Calculated properties

formula & space group & functional & remark & energy relative to the composition-weighted average of Sn3GeTe4 and Sn3GeSe4 in their P4/mmm forms [meV/atom] \\
\hline
ordered Sn0.75Ge0.25Te0.125Se0.875 & I4/mmm & r2SCAN meta-GGA & doubtful: the cell and its end members may not have kept one structure & -0.887 \\